| Formula | Symmetry | Case | Functional | Remark | Result |
|---|---|---|---|---|---|
| monoclinic HfO2 | P21/c | interstitial Ti, charge 0 | r2SCAN meta-GGA | such values missed their lab check, which had only other elements; the ground state's spin is unsure; the frozen core may make Hf's shifts 10 to 20% too large | initial-state Hf 4f binding-energy shift from the perfect crystal (mean over 2 atoms 2.5 Å from the defect's centre) -0.65 eV; initial-state Hf 4f binding-energy shift from the perfect crystal (one atom 2.8 Å from the defect's centre) -0.31 eV; initial-state Hf 4f binding-energy shift from the perfect crystal (one atom 2.9 Å from the defect's centre) 0.00 eV; initial-state Hf 4f binding-energy shift from the perfect crystal (one atom 3.2 Å from the defect's centre) -0.08 eV; initial-state Hf 4f binding-energy shift from the perfect crystal (one atom 3.4 Å from the defect's centre) -0.03 eV |
| HfSiO4 | I41/amd | P on Si's site next to interstitial H, charge -2 | r2SCAN meta-GGA | such values missed their lab check, which had only other elements | initial-state Hf 4f binding-energy shift from the perfect crystal (one atom 3.5 Å from the defect's centre) -0.52 eV; initial-state Hf 4f binding-energy shift from the perfect crystal (one atom 4.0 Å from the defect's centre) -0.97 eV; initial-state Hf 4f binding-energy shift from the perfect crystal (one atom 5.1 Å from the defect's centre) -1.15 eV |